Simulation summary

Within PET-OMAD-S (machine-learned potential), IrRhIn4 (space group P4/mmm) is found to have a mean atomic volume of 21.0 Å3/atom.